Relaxed structures from a DFT study of V on Si's site at the Si core of the Frank partial of vacancy type in SiC (P63mc)

They can include metastable forms and reference structures, such as a clean host or a free molecule. Learned potentials proposed many of the starting structures, and made any amorphous part.

The defect in the perfect supercell (C384Si383V, charge +1), relaxed in r2SCAN:
768
Lattice="15.992 -20.1532 0 15.992 20.1532 0 0 0 12.3107" pbc="T T T"
C 15.992 -18.268 0
C 17.769 -15.742 0
Si 15.992 -15.114 0
C 10.662 -13.227 0
C 15.992 -13.228 0
C 21.323 -13.228 0
Si 14.215 -12.596 0
Si 19.546 -12.596 0
C 8.885 -10.702 0
C 14.215 -10.702 0
C 19.546 -10.702 0
Si 10.662 -10.078 0
Si 15.992 -10.077 0
Si 21.322 -10.078 0
C 10.662 -8.189 0
C 15.992 -8.19 0
C 21.322 -8.189 0
Si 7.11 -7.56 0
Si 12.439 -7.558 0
Si 17.769 -7.558 0
Si 23.098 -7.558 0
C 7.108 -5.663 0
C 12.439 -5.664 0
C 17.769 -5.663 0
C 23.099 -5.664 0
Si 10.663 -5.04 0
Si 15.992 -5.04 0
Si 21.321 -5.04 0
Si 26.648 -5.041 0
C 5.334 -3.152 -0.001
C 10.662 -3.151 0
C 15.992 -3.151 0
C 21.322 -3.151 0
C 26.651 -3.151 -0.001
Si 8.888 -2.519 0
Si 14.216 -2.52 0
Si 19.544 -2.52 0
Si 24.871 -2.519 0
C 8.886 -0.625 0
C 14.215 -0.625 0
C 19.545 -0.625 0
C 24.875 -0.625 0
Si 10.665 -0.001 0
Si 15.992 -0.001 0
Si 21.321 -0.001 0
Si 26.648 0.001 -0.001
C 5.333 1.888 -0.001
C 10.662 1.887 0
C 15.992 1.888 0
C 21.322 1.888 0
C 26.652 1.888 0
Si 7.112 2.521 0
Si 12.44 2.518 0
Si 17.769 2.518 0
Si 23.098 2.519 0
Si 28.426 2.522 -0.001
C 7.108 4.414 0
C 12.438 4.413 0
C 17.769 4.413 0
C 23.1 4.413 0
C 28.43 4.413 0
Si 5.332 5.039 -0.001
Si 10.662 5.037 0
Si 15.992 5.035 0
Si 21.322 5.036 0
Si 26.652 5.038 0
C 10.661 6.926 0
C 15.992 6.925 0
C 21.323 6.926 0
Si 8.884 7.557 0
Si 14.215 7.554 0
Si 19.546 7.554 0
Si 24.876 7.557 0
C 8.884 9.451 0
C 14.215 9.451 0
C 19.546 9.451 0
Si 10.66 10.074 0
Si 15.992 10.069 0
Si 21.324 10.072 0
C 10.66 11.964 0
C 15.992 11.962 0
C 21.323 11.964 0
Si 12.435 12.591 0
C 12.437 14.489 0
Si 15.992 15.082 0.001
Si 14.186 17.643 0
Si 15.1 -17.633 1.539
C 15.104 -15.742 1.539
Si 13.325 -15.115 1.539
Si 18.658 -15.115 1.539
C 13.327 -13.228 1.539
C 18.657 -13.228 1.539
Si 11.55 -12.596 1.539
Si 16.881 -12.596 1.539
C 11.55 -10.702 1.539
C 16.881 -10.702 1.539
C 22.211 -10.702 1.539
Si 7.997 -10.079 1.539
Si 13.327 -10.078 1.539
Si 18.657 -10.077 1.539
C 7.996 -8.189 1.539
C 13.327 -8.189 1.539
C 18.657 -8.189 1.539
C 23.987 -8.189 1.539
Si 9.775 -7.559 1.539
Si 15.104 -7.558 1.539
Si 20.434 -7.558 1.539
Si 25.763 -7.559 1.539
C 9.773 -5.664 1.539
C 15.104 -5.663 1.539
C 20.434 -5.663 1.539
C 25.764 -5.664 1.539
Si 7.999 -5.04 1.539
Si 13.328 -5.04 1.539
Si 18.657 -5.039 1.539
Si 23.985 -5.04 1.539
C 2.699 -3.161 1.539
C 7.996 -3.151 1.539
C 13.327 -3.151 1.539
C 18.657 -3.151 1.539
C 23.987 -3.151 1.539
C 29.313 -3.151 1.539
Si 6.225 -2.518 1.539
Si 11.552 -2.52 1.539
Si 16.88 -2.52 1.539
Si 22.208 -2.52 1.539
Si 27.529 -2.519 1.539
C 0.889 -0.607 1.539
C 6.221 -0.624 1.539
C 11.55 -0.625 1.539
C 16.88 -0.625 1.539
C 22.21 -0.625 1.539
C 27.54 -0.625 1.539
Si 2.699 0.005 1.539
Si 8.002 0.001 1.539
Si 13.328 -0.001 1.539
Si 18.657 -0.001 1.539
Si 23.985 -0.001 1.539
Si 29.309 0.006 1.539
C 2.666 1.885 1.539
C 7.997 1.888 1.539
C 13.327 1.887 1.539
C 18.657 1.887 1.539
C 23.988 1.888 1.539
C 29.317 1.888 1.539
Si 4.449 2.522 1.539
Si 9.776 2.519 1.539
Si 15.104 2.518 1.539
Si 20.433 2.518 1.539
Si 25.762 2.52 1.539
C 4.442 4.413 1.539
C 9.773 4.413 1.539
C 15.104 4.413 1.539
C 20.434 4.413 1.539
C 25.765 4.413 1.539
Si 7.997 5.038 1.539
Si 13.327 5.036 1.539
Si 18.657 5.035 1.539
Si 23.987 5.037 1.539
C 7.996 6.926 1.539
C 13.326 6.925 1.539
C 18.658 6.925 1.539
C 23.988 6.926 1.539
Si 6.22 7.557 1.539
Si 11.549 7.555 1.539
Si 16.881 7.553 1.539
Si 22.211 7.555 1.539
C 11.549 9.451 1.539
C 16.881 9.45 1.539
C 22.212 9.451 1.539
Si 7.995 10.075 1.539
Si 13.325 10.071 1.539
Si 18.658 10.069 1.539
C 13.325 11.962 1.539
C 18.658 11.962 1.539
Si 15.1 12.583 1.539
Si 20.437 12.587 1.539
C 15.1 14.484 1.539
C 20.436 14.488 1.539
Si 13.319 15.108 1.539
Si 18.657 15.082 1.539
V 16.881 17.635 1.539
C 15.992 -18.268 3.078
Si 17.771 -17.633 3.08
C 17.769 -15.742 3.078
Si 15.992 -15.114 3.078
C 10.662 -13.227 3.078
C 15.992 -13.228 3.078
C 21.323 -13.228 3.078
Si 14.215 -12.595 3.078
Si 19.546 -12.596 3.078
C 8.885 -10.702 3.078
C 14.215 -10.702 3.078
C 19.546 -10.702 3.078
Si 10.662 -10.078 3.078
Si 15.992 -10.077 3.078
Si 21.322 -10.078 3.078
C 10.662 -8.189 3.078
C 15.992 -8.189 3.078
C 21.322 -8.189 3.078
Si 7.11 -7.56 3.078
Si 12.439 -7.558 3.078
Si 17.769 -7.558 3.078
Si 23.098 -7.559 3.078
C 7.108 -5.663 3.078
C 12.439 -5.664 3.078
C 17.769 -5.663 3.078
C 23.099 -5.664 3.078
Si 5.335 -5.043 3.08
Si 10.663 -5.04 3.078
Si 15.992 -5.04 3.078
Si 21.321 -5.04 3.078
Si 26.648 -5.041 3.078
C 5.334 -3.152 3.079
C 10.662 -3.151 3.078
C 15.992 -3.151 3.078
C 21.322 -3.151 3.078
C 26.651 -3.151 3.079
Si 3.57 -2.51 3.101
Si 8.888 -2.519 3.078
Si 14.216 -2.52 3.078
Si 19.544 -2.52 3.078
Si 24.871 -2.519 3.078
C 3.56 -0.623 3.082
C 8.886 -0.625 3.078
C 14.215 -0.625 3.078
C 19.545 -0.625 3.078
C 24.875 -0.625 3.078
C 30.201 -0.623 3.08
Si 5.343 0.004 3.08
Si 10.665 -0.001 3.078
Si 15.992 -0.001 3.078
Si 21.321 -0.001 3.078
Si 26.648 0.001 3.079
Si 31.967 0.004 3.105
C 5.333 1.889 3.078
C 10.662 1.887 3.078
C 15.992 1.887 3.078
C 21.322 1.887 3.078
C 26.652 1.888 3.078
Si 7.112 2.521 3.078
Si 12.44 2.518 3.078
Si 17.769 2.518 3.078
Si 23.098 2.519 3.078
Si 28.426 2.522 3.079
C 7.108 4.414 3.078
C 12.438 4.413 3.078
C 17.769 4.413 3.078
C 23.1 4.413 3.078
C 28.43 4.413 3.078
Si 5.332 5.039 3.078
Si 10.662 5.037 3.078
Si 15.992 5.035 3.078
Si 21.322 5.036 3.078
Si 26.652 5.038 3.078
C 10.661 6.926 3.078
C 15.992 6.925 3.078
C 21.323 6.926 3.078
Si 8.884 7.557 3.078
Si 14.215 7.554 3.078
Si 19.546 7.554 3.078
Si 24.876 7.557 3.078
C 8.884 9.451 3.078
C 14.215 9.451 3.078
C 19.546 9.451 3.078
Si 10.66 10.074 3.078
Si 15.992 10.069 3.078
Si 21.324 10.072 3.078
C 10.66 11.964 3.078
C 15.992 11.962 3.078
C 21.323 11.964 3.078
Si 12.435 12.591 3.078
Si 17.77 12.583 3.08
C 12.437 14.489 3.078
C 17.77 14.484 3.08
Si 15.992 15.082 3.077
C 15.975 16.991 3.107
Si 14.186 17.643 3.078
Si 15.1 -17.631 4.621
C 15.104 -15.74 4.616
Si 13.325 -15.114 4.617
Si 18.658 -15.114 4.617
C 13.327 -13.228 4.617
C 18.657 -13.228 4.616
Si 11.55 -12.596 4.617
Si 16.881 -12.595 4.617
C 11.55 -10.702 4.617
C 16.88 -10.702 4.617
C 22.211 -10.702 4.617
Si 7.997 -10.079 4.617
Si 13.327 -10.077 4.617
Si 18.657 -10.077 4.617
C 7.997 -8.189 4.617
C 13.327 -8.189 4.617
C 18.657 -8.189 4.617
C 23.987 -8.189 4.617
Si 9.775 -7.559 4.617
Si 15.104 -7.558 4.617
Si 20.433 -7.558 4.617
Si 25.763 -7.56 4.617
C 9.773 -5.664 4.616
C 15.104 -5.663 4.617
C 20.434 -5.664 4.617
C 25.764 -5.664 4.617
Si 7.999 -5.041 4.617
Si 13.328 -5.04 4.617
Si 18.657 -5.039 4.617
Si 23.985 -5.04 4.617
C 2.668 -3.151 4.621
C 7.998 -3.152 4.616
C 13.327 -3.151 4.617
C 18.657 -3.151 4.617
C 23.987 -3.151 4.617
C 29.315 -3.152 4.619
Si 6.227 -2.518 4.621
Si 11.552 -2.52 4.617
Si 16.88 -2.52 4.617
Si 22.209 -2.52 4.617
Si 27.533 -2.518 4.618
C 0.89 -0.623 4.622
C 6.222 -0.625 4.618
C 11.55 -0.625 4.617
C 16.88 -0.625 4.617
C 22.21 -0.625 4.617
C 27.539 -0.625 4.617
Si 2.67 0.007 4.622
Si 8.002 0 4.617
Si 13.328 -0.001 4.617
Si 18.657 -0.001 4.617
Si 23.985 -0.001 4.617
Si 29.309 0.004 4.623
C 2.666 1.889 4.617
C 7.997 1.888 4.617
C 13.327 1.887 4.617
C 18.657 1.887 4.617
C 23.987 1.888 4.617
C 29.317 1.888 4.617
Si 4.446 2.522 4.618
Si 9.775 2.519 4.617
Si 15.104 2.518 4.617
Si 20.433 2.518 4.617
Si 25.762 2.52 4.617
C 4.442 4.413 4.617
C 9.773 4.413 4.617
C 15.104 4.413 4.617
C 20.434 4.413 4.617
C 25.765 4.413 4.617
Si 7.997 5.038 4.617
Si 13.327 5.036 4.617
Si 18.657 5.036 4.617
Si 23.987 5.037 4.617
C 7.996 6.926 4.617
C 13.326 6.925 4.617
C 18.657 6.925 4.617
C 23.988 6.926 4.617
Si 6.219 7.557 4.617
Si 11.55 7.556 4.617
Si 16.881 7.554 4.617
Si 22.212 7.556 4.617
C 11.549 9.451 4.617
C 16.881 9.451 4.617
C 22.212 9.451 4.617
Si 7.995 10.075 4.617
Si 13.325 10.072 4.617
Si 18.658 10.07 4.617
C 13.326 11.963 4.617
C 18.658 11.962 4.618
Si 15.101 12.586 4.618
Si 20.436 12.591 4.617
C 15.102 14.488 4.618
C 20.434 14.489 4.617
Si 13.321 15.11 4.617
Si 18.661 15.108 4.621
Si 16.894 17.643 4.639
Si 15.988 -20.148 6.162
C 15.992 -18.265 6.156
Si 17.769 -17.631 6.157
C 17.769 -15.74 6.155
Si 15.992 -15.114 6.156
C 10.661 -13.227 6.155
C 15.992 -13.228 6.155
C 21.323 -13.227 6.155
Si 14.215 -12.595 6.155
Si 19.546 -12.595 6.155
C 8.885 -10.702 6.155
C 14.215 -10.702 6.155
C 19.546 -10.702 6.155
Si 10.662 -10.078 6.155
Si 15.992 -10.077 6.155
Si 21.322 -10.078 6.155
C 10.662 -8.189 6.155
C 15.992 -8.189 6.155
C 21.322 -8.189 6.155
Si 7.11 -7.56 6.155
Si 12.439 -7.558 6.155
Si 17.769 -7.558 6.155
Si 23.098 -7.559 6.155
C 7.108 -5.664 6.155
C 12.439 -5.664 6.155
C 17.769 -5.663 6.155
C 23.099 -5.664 6.156
Si 5.335 -5.042 6.157
Si 10.663 -5.04 6.155
Si 15.992 -5.04 6.155
Si 21.321 -5.04 6.155
Si 26.65 -5.041 6.156
C 5.333 -3.151 6.156
C 10.662 -3.151 6.155
C 15.992 -3.151 6.155
C 21.322 -3.151 6.156
C 26.652 -3.151 6.156
Si 3.562 -2.519 6.162
Si 8.889 -2.52 6.156
Si 14.216 -2.52 6.155
Si 19.544 -2.52 6.155
Si 24.872 -2.519 6.156
C 3.556 -0.625 6.156
C 8.886 -0.625 6.156
C 14.216 -0.625 6.155
C 19.545 -0.625 6.155
C 24.875 -0.625 6.156
C 30.207 -0.624 6.156
Si 5.336 0.002 6.157
Si 10.664 -0.001 6.156
Si 15.992 -0.001 6.155
Si 21.321 -0.001 6.155
Si 26.648 0.001 6.157
C 5.332 1.888 6.156
C 10.662 1.887 6.155
C 15.992 1.887 6.155
C 21.322 1.888 6.155
C 26.652 1.888 6.156
Si 7.111 2.52 6.156
Si 12.44 2.518 6.155
Si 17.769 2.518 6.155
Si 23.098 2.519 6.155
Si 28.427 2.522 6.157
C 7.108 4.413 6.155
C 12.438 4.413 6.155
C 17.769 4.413 6.155
C 23.1 4.413 6.155
C 28.43 4.414 6.155
Si 5.332 5.039 6.156
Si 10.662 5.037 6.155
Si 15.992 5.036 6.155
Si 21.322 5.036 6.155
Si 26.652 5.039 6.155
C 10.661 6.926 6.155
C 15.992 6.926 6.155
C 21.323 6.926 6.155
Si 8.885 7.557 6.155
Si 14.215 7.555 6.155
Si 19.546 7.555 6.156
Si 24.876 7.557 6.155
C 8.884 9.451 6.155
C 14.215 9.451 6.155
C 19.546 9.451 6.156
Si 10.66 10.074 6.156
Si 15.992 10.071 6.156
Si 21.324 10.073 6.156
C 10.661 11.964 6.155
C 15.992 11.964 6.156
C 21.323 11.964 6.155
Si 12.436 12.593 6.156
Si 17.769 12.591 6.156
C 12.438 14.49 6.156
C 17.769 14.489 6.155
Si 15.993 15.109 6.158
C 15.991 17.001 6.158
Si 14.212 17.636 6.158
Si 15.101 -17.63 7.694
C 15.103 -15.739 7.694
Si 13.326 -15.113 7.694
Si 18.659 -15.114 7.694
C 13.327 -13.227 7.694
C 18.657 -13.227 7.694
Si 11.549 -12.596 7.694
Si 16.881 -12.595 7.694
C 11.55 -10.702 7.694
C 16.88 -10.702 7.694
C 22.211 -10.702 7.694
Si 7.997 -10.079 7.694
Si 13.327 -10.077 7.694
Si 18.657 -10.077 7.694
C 7.997 -8.189 7.694
C 13.327 -8.189 7.694
C 18.657 -8.189 7.694
C 23.987 -8.189 7.694
Si 9.775 -7.559 7.694
Si 15.104 -7.558 7.694
Si 20.433 -7.558 7.694
Si 25.763 -7.559 7.694
C 9.774 -5.664 7.694
C 15.104 -5.664 7.694
C 20.434 -5.664 7.694
C 25.764 -5.664 7.694
Si 7.999 -5.041 7.694
Si 13.328 -5.04 7.694
Si 18.657 -5.039 7.694
Si 23.986 -5.04 7.694
C 2.667 -3.151 7.694
C 7.998 -3.151 7.694
C 13.327 -3.151 7.694
C 18.657 -3.151 7.694
C 23.987 -3.151 7.694
C 29.319 -3.151 7.694
Si 6.225 -2.519 7.694
Si 11.552 -2.52 7.694
Si 16.88 -2.52 7.694
Si 22.209 -2.52 7.694
Si 27.538 -2.519 7.694
C 0.89 -0.625 7.694
C 6.221 -0.625 7.694
C 11.551 -0.625 7.694
C 16.88 -0.625 7.694
C 22.21 -0.625 7.694
C 27.541 -0.625 7.694
Si 2.668 0.003 7.694
Si 8 0 7.694
Si 13.328 -0.001 7.694
Si 18.657 -0.001 7.694
Si 23.985 -0.001 7.694
Si 29.314 0.002 7.694
C 2.666 1.888 7.694
C 7.997 1.888 7.694
C 13.327 1.887 7.694
C 18.657 1.887 7.694
C 23.987 1.888 7.694
C 29.318 1.888 7.694
Si 4.445 2.521 7.694
Si 9.775 2.519 7.694
Si 15.104 2.518 7.694
Si 20.433 2.518 7.694
Si 25.762 2.52 7.694
C 4.442 4.413 7.694
C 9.773 4.413 7.694
C 15.104 4.413 7.694
C 20.434 4.413 7.694
C 25.765 4.414 7.694
Si 7.997 5.038 7.694
Si 13.327 5.036 7.694
Si 18.657 5.036 7.694
Si 23.987 5.037 7.694
C 7.996 6.926 7.694
C 13.327 6.926 7.694
C 18.657 6.925 7.694
C 23.988 6.926 7.694
Si 6.219 7.558 7.694
Si 11.55 7.556 7.694
Si 16.881 7.554 7.694
Si 22.211 7.556 7.694
C 11.55 9.451 7.694
C 16.881 9.451 7.694
C 22.212 9.451 7.694
Si 7.995 10.075 7.694
Si 13.326 10.073 7.694
Si 18.658 10.072 7.694
C 13.326 11.964 7.694
C 18.658 11.964 7.694
Si 15.102 12.591 7.694
Si 20.436 12.592 7.694
C 15.103 14.49 7.694
C 20.435 14.489 7.694
Si 13.324 15.112 7.694
Si 18.66 15.111 7.694
Si 16.885 17.636 7.694
Si 15.988 -20.148 9.226
C 15.992 -18.265 9.232
Si 17.77 -17.631 9.232
C 17.769 -15.74 9.233
Si 15.992 -15.114 9.233
C 10.661 -13.227 9.233
C 15.992 -13.228 9.233
C 21.323 -13.227 9.233
Si 14.215 -12.595 9.233
Si 19.546 -12.595 9.233
C 8.885 -10.702 9.233
C 14.215 -10.702 9.233
C 19.546 -10.702 9.233
Si 10.662 -10.078 9.233
Si 15.992 -10.077 9.233
Si 21.322 -10.078 9.233
C 10.662 -8.189 9.233
C 15.992 -8.189 9.233
C 21.322 -8.189 9.233
Si 7.11 -7.56 9.233
Si 12.439 -7.558 9.233
Si 17.769 -7.558 9.233
Si 23.098 -7.559 9.233
C 7.108 -5.664 9.233
C 12.439 -5.664 9.233
C 17.769 -5.664 9.233
C 23.099 -5.664 9.233
Si 5.335 -5.042 9.232
Si 10.663 -5.04 9.233
Si 15.992 -5.04 9.233
Si 21.321 -5.04 9.233
Si 26.65 -5.041 9.233
C 5.333 -3.151 9.232
C 10.662 -3.151 9.233
C 15.992 -3.151 9.233
C 21.322 -3.151 9.233
C 26.652 -3.151 9.232
Si 3.562 -2.519 9.227
Si 8.889 -2.52 9.232
Si 14.216 -2.52 9.233
Si 19.544 -2.52 9.233
Si 24.872 -2.519 9.233
C 3.556 -0.625 9.232
C 8.886 -0.625 9.233
C 14.216 -0.625 9.233
C 19.545 -0.625 9.233
C 24.875 -0.625 9.233
C 30.207 -0.624 9.233
Si 5.336 0.002 9.232
Si 10.664 -0.001 9.233
Si 15.992 -0.001 9.233
Si 21.321 -0.001 9.233
Si 26.648 0.001 9.232
C 5.332 1.888 9.233
C 10.662 1.887 9.233
C 15.992 1.887 9.233
C 21.322 1.887 9.233
C 26.652 1.888 9.233
Si 7.111 2.52 9.233
Si 12.44 2.518 9.233
Si 17.769 2.518 9.233
Si 23.098 2.519 9.233
Si 28.427 2.522 9.232
C 7.108 4.413 9.233
C 12.438 4.413 9.233
C 17.769 4.413 9.233
C 23.1 4.413 9.233
C 28.43 4.414 9.233
Si 5.332 5.039 9.233
Si 10.662 5.037 9.233
Si 15.992 5.036 9.233
Si 21.322 5.036 9.233
Si 26.652 5.039 9.233
C 10.661 6.926 9.233
C 15.992 6.926 9.233
C 21.323 6.926 9.233
Si 8.884 7.557 9.233
Si 14.215 7.555 9.233
Si 19.546 7.555 9.233
Si 24.876 7.557 9.233
C 8.884 9.451 9.233
C 14.215 9.451 9.233
C 19.546 9.451 9.233
Si 10.66 10.074 9.233
Si 15.992 10.071 9.233
Si 21.324 10.073 9.233
C 10.661 11.964 9.233
C 15.992 11.963 9.233
C 21.323 11.964 9.233
Si 12.436 12.593 9.233
Si 17.769 12.591 9.232
C 12.438 14.49 9.233
C 17.769 14.489 9.233
Si 15.993 15.109 9.231
C 15.991 17.001 9.231
Si 14.212 17.636 9.231
Si 16.894 17.643 10.749
Si 15.1 -17.631 10.768
C 15.104 -15.74 10.772
Si 13.325 -15.114 10.772
Si 18.658 -15.114 10.772
C 13.327 -13.228 10.772
C 18.657 -13.228 10.772
Si 11.55 -12.596 10.772
Si 16.881 -12.595 10.772
C 11.55 -10.702 10.772
C 16.88 -10.702 10.772
C 22.211 -10.702 10.772
Si 7.997 -10.079 10.772
Si 13.327 -10.077 10.772
Si 18.657 -10.077 10.772
C 7.997 -8.189 10.772
C 13.327 -8.189 10.772
C 18.657 -8.19 10.772
C 23.987 -8.189 10.772
Si 9.775 -7.559 10.772
Si 15.104 -7.558 10.772
Si 20.433 -7.558 10.772
Si 25.763 -7.56 10.772
C 9.774 -5.664 10.772
C 15.104 -5.663 10.772
C 20.434 -5.664 10.772
C 25.764 -5.664 10.772
Si 7.999 -5.041 10.771
Si 13.328 -5.04 10.772
Si 18.657 -5.039 10.772
Si 23.985 -5.04 10.772
C 2.668 -3.152 10.768
C 7.998 -3.151 10.772
C 13.327 -3.151 10.772
C 18.657 -3.151 10.772
C 23.987 -3.151 10.772
C 29.315 -3.152 10.77
Si 6.227 -2.518 10.767
Si 11.552 -2.52 10.772
Si 16.88 -2.52 10.772
Si 22.209 -2.52 10.772
Si 27.533 -2.518 10.771
C 0.89 -0.623 10.766
C 6.222 -0.625 10.77
C 11.55 -0.625 10.772
C 16.88 -0.625 10.772
C 22.21 -0.625 10.772
C 27.539 -0.625 10.771
Si 2.67 0.007 10.766
Si 8.002 0 10.771
Si 13.328 -0.001 10.772
Si 18.657 -0.001 10.772
Si 23.985 -0.001 10.772
Si 29.309 0.004 10.765
C 2.666 1.888 10.771
C 7.997 1.888 10.772
C 13.327 1.887 10.772
C 18.657 1.887 10.772
C 23.987 1.888 10.772
C 29.317 1.888 10.771
Si 4.446 2.522 10.771
Si 9.776 2.519 10.772
Si 15.104 2.518 10.772
Si 20.433 2.518 10.772
Si 25.762 2.52 10.772
C 4.442 4.413 10.772
C 9.773 4.413 10.772
C 15.104 4.413 10.772
C 20.434 4.413 10.772
C 25.765 4.413 10.772
Si 7.997 5.038 10.772
Si 13.327 5.036 10.772
Si 18.657 5.036 10.772
Si 23.987 5.037 10.772
C 7.996 6.926 10.772
C 13.326 6.925 10.772
C 18.657 6.925 10.772
C 23.988 6.926 10.772
Si 6.219 7.557 10.772
Si 11.55 7.556 10.772
Si 16.881 7.554 10.772
Si 22.212 7.556 10.772
C 11.549 9.451 10.772
C 16.881 9.451 10.772
C 22.212 9.451 10.772
Si 7.995 10.075 10.772
Si 13.325 10.072 10.772
Si 18.658 10.07 10.771
C 13.326 11.963 10.772
C 18.658 11.962 10.771
Si 15.101 12.586 10.771
Si 20.436 12.591 10.771
C 15.102 14.488 10.77
C 20.435 14.489 10.772
Si 13.322 15.11 10.772
Si 18.662 15.108 10.767
Si 17.771 -17.633 12.308
Si 5.335 -5.043 12.308
Si 3.57 -2.51 12.287
C 3.56 -0.623 12.307
C 30.201 -0.623 12.309
Si 5.343 0.004 12.308
Si 31.967 0.004 12.284
Si 17.77 12.583 12.308
C 17.77 14.484 12.309
C 15.975 16.992 12.282
